Calculated properties

We ran r²SCAN+rVV10 on a free-standing (111) film of 8 cation layers cut from polar orthorhombic (Pca21) ZrO2 (polar axis c, in-plane lattice relaxed, with areas as cut, bare) (remark: not checked against measurements) and found that its effective coordination number in cation layer 1 (counted from the polarization's positive face) is 5.5, its effective coordination number in cation layer 2 (counted from the polarization's positive face) is 6.7, its effective coordination number in cation layer 3 (counted from the polarization's positive face) is 6.6, its effective coordination number in cation layer 4 (counted from the polarization's positive face) is 6.6, its effective coordination number in cation layer 5 (counted from the polarization's positive face) is 6.6 and its effective coordination number in cation layer 6 (counted from the polarization's positive face) is 6.5.
When a free-standing rutile (P42/mnm) TiO2(101) slab with 4 cation layers (bare) is calculated with r²SCAN+rVV10 (remark: not checked against measurements), the effective coordination number in cation layer 1 (counted from the surface, mean of both faces) is 4.3 and the effective coordination number in cation layer 2 (counted from the surface, mean of both faces) is 5.7.
We ran r²SCAN+rVV10 on an M-phase (P21/c) Hf0.5Zr0.5O2 (011) film with 8 layers of metal ions and vacuum on both sides (Hf and Zr in alternate planes, at -3% biaxial strain, bare) (remark: not checked against measurements) and found that its effective coordination number in cation layer 1 (counted from the face with the higher vacuum level) is 5.1, its effective coordination number in cation layer 2 (counted from the face with the higher vacuum level) is 6.1, its effective coordination number in cation layer 3 (counted from the face with the higher vacuum level) is 6.7, its effective coordination number in cation layer 4 (counted from the face with the higher vacuum level) is 6.7, its effective coordination number in cation layer 5 (counted from the face with the higher vacuum level) is 6.7 and its effective coordination number in cation layer 6 (counted from the face with the higher vacuum level) is 6.7.
When an unsupported 8-cation-layer HfO2 (100) slab cleaved from the tetragonal P42/nmc phase (indexed on a 3.6 × 3.6 × 5.2 Å cell, 1×2 cell, bare) is calculated with r²SCAN+rVV10 (remark: not checked against measurements; it may have no barrier to the lower form; only metastable), the effective coordination number in cation layer 1 (counted from the face with the higher vacuum level) is 5.7, the effective coordination number in cation layer 2 (counted from the face with the higher vacuum level) is 6.3, the effective coordination number in cation layer 3 (counted from the face with the higher vacuum level) is 7.1, the effective coordination number in cation layer 4 (counted from the face with the higher vacuum level) is 6.7, the effective coordination number in cation layer 5 (counted from the face with the higher vacuum level) is 6.9 and the effective coordination number in cation layer 6 (counted from the face with the higher vacuum level) is 6.5.